Computed values

- triclinic Al<sub>2</sub>In<sub>2</sub>CaSrTe<sub>5</sub>Se<sub>3</sub> (#1): r2SCAN volume per atom 32.5 Å³/atom
- monoclinic Sn<sub>2</sub>O<sub>3</sub> (#12): r²SCAN+D3(BJ)-ATM volume per atom 15.9 Å³/atom